Calculated properties

We ran PBE+D4 on LiF (Fm-3m) and found that its ΔH_f is -3.01 eV per atom. Measurements on it find a formation enthalpy of -145.5 kcal/mol (293 K).
When rhombohedral CdHgSeTe (R3m) is calculated with PBE+D3(BJ), the ΔH_f is -0.27 eV per atom.
When tetragonal Cu₂MnZrF₈ (I4̄) is calculated with PBE+U, the ΔH_f is -2.79 eV per atom.
When SnHfS2Se2 (P2/m) is calculated with rev-vdW-DF2, the ΔH_f is -0.91 eV per atom.
We ran MACE-MPA-0 (machine-learned potential) on rhombohedral ordered AlP₀.₈₇₅As₀.₁₂₅ (R3m) and found that its ΔH_f is -0.61 eV per atom.
When monoclinic Sc₂GeSiO₇ (Cm) is calculated with PBEsol, the ΔH_f is -2.89 eV per atom.
We ran PBE+D3(BJ) on tetragonal HgPbF₆ (P4/mmm) and found that its ΔH_f is -1.63 eV per atom.
When trigonal ordered Mg₀.₅Zn₀.₅Te (P3m1) is calculated with r2SCAN (remark: doubtful: it includes the strain energy of another functional's geometry), the ΔH_f is -0.79 eV per atom.